DFT results

We ran rev-vdW-DF2 on the loss of one H atom from adsorbed CH₃CH₂CHC to the Ir(211) surface, leaving CH₂CH₂CHC* and H* (remark: this method missed its lab check) and found that its activation energy from the adsorbed reactant is 0.38 eV.
We ran RPBE//rev-vdW-DF2 on the loss of one O atom from adsorbed MoO₂F to the Mo(111) surface, leaving MoOF* and O* and found that its activation energy from the adsorbed reactant is 0.71 eV.